{"formula": "SrAuIn2Ge", "sg": "I4mm", "xc": "MS2", "DOS within ~0.2 eV of E_F [states/eV per atom]": 0.260}
{"formula": "tetragonal Ta8Ir", "sg": "I4/mmm", "xc": "DFT (r2SCAN)", "DOS within ~0.2 eV of E_F [states/eV per atom]": 0.852}
{"formula": "tetragonal PtZn3", "sg": "I4/mmm", "xc": "DFT (PBEsol)", "DOS within ~0.2 eV of E_F [states/eV per atom]": 0.226, "Fermi velocity averaged over the Fermi surface [10⁵ m/s]": 9.575, "Drude ħω_p (rms average over x, y and z) [eV]": 6.642, "Drude plasma frequency for light polarized in the basal plane [eV]": 7.266, "Drude plasma energy ħω_p along the c axis [eV]": 5.172, "product of resistivity and electron mean free path, averaged over directions [10⁻¹⁶ Ω m²]": 11.54}
{"formula": "NbPt3", "sg": "Pm-3m", "case": "on the lattice of NbIr3", "xc": "hybrid DFT (HSE06)", "DOS within ~0.2 eV of E_F [states/eV per atom]": 0.873, "Fermi velocity averaged over the Fermi surface [10⁵ m/s]": 4.515}
{"formula": "tetragonal MgAgZn2", "sg": "I4/mmm", "xc": "DFT (PBEsol)", "DOS within ~0.2 eV of E_F [states/eV per atom]": 0.252, "Fermi velocity averaged over the Fermi surface [10⁵ m/s]": 10.45, "VRH shear modulus G [GPa]": 28.16, "VRH-averaged elastic modulus E [GPa]": 75.67, "elastic constant C11 [GPa]": 103.0, "elastic constant C12 [GPa]": 69.75}
{"formula": "cubic HfTiMoCu", "sg": "F-43m", "xc": "r2SCAN+rVV10", "DOS within ~0.2 eV of E_F [states/eV per atom]": 0.721, "Fermi velocity averaged over the Fermi surface [10⁵ m/s]": 3.908}
{"formula": "rhombohedral CdPbPAs", "sg": "R3m", "xc": "hybrid DFT (HSE06)", "DOS within ~0.2 eV of E_F [states/eV per atom]": 0.050}
{"formula": "LaCeIr2Ga6", "sg": "Amm2", "case": "+2% biaxial strain in the (001) plane, other dimensions held", "xc": "PBEsol+SOC", "DOS within ~0.2 eV of E_F [states/eV per atom]": 1.374}
{"formula": "1T-TiS2", "case": "[1-100]–[11-20] shear strain: +3.6%", "xc": "DFT (LDA)", "DOS within ~0.2 eV of E_F [states/eV per atom]": 0.188, "Fermi velocity averaged over the Fermi surface [10⁵ m/s]": 2.917, "E_strain [meV atom⁻¹]": 4.430, "shear stress σ_s [GPa]": 2.275}
{"formula": "trigonal IrAg2CuAl4", "sg": "P3m1", "case": "-0.8% strain applied along the [11-20] axis", "xc": "rev-vdW-DF2", "DOS within ~0.2 eV of E_F [states/eV per atom]": 0.231}
{"formula": "trigonal Ga2AlPSb2", "sg": "P3m1", "case": "-1.5% strain applied along the [1-100] axis", "xc": "DFT (PBEsol)", "DOS within ~0.2 eV of E_F [states/eV per atom]": 0.043, "E_strain [meV atom⁻¹]": 1.509, "axial stress under uniaxial loading (tensile positive) [GPa]": -1.266}
{"formula": "ZrSe", "sg": "P4/nmm", "xc": "GFN1-xTB (tight binding)", "remark": "doubtful: it relaxed to a cell whose proportions differ from the given one's by over 8%", "DOS within ~0.2 eV of E_F [states/eV per atom]": 5.057, "Fermi velocity averaged over the Fermi surface [10⁵ m/s]": 0.645}